Computed values

Compound; System; Method; Remark; Result
diamond cubic silicon; Se_Si-Pt_Si pair, charge +2, atom: Se with 3 Si at 2.44 to 2.46 Å and 1 Pt at 2.52 Å, part of the defect; HSE06 ΔSCF on r²SCAN geometries; "such values missed their lab check, which had only other elements; one k-point can split like atoms by about 0.3 eV; less sure, as charge may have moved towards the hole"; core-level Se 3d binding-energy shift (relative to Se on Si's site at charge 0) 1.04 eV
cubic zinc selenide; Se_Zn defect, charge 0, atom: Se with 3 Se at 2.56 Å, part of the defect; HSE06 ΔSCF on r²SCAN geometries; such values missed their lab check, which had only other elements; core-level Se 3d binding-energy shift (relative to the perfect crystal) 0.82 eV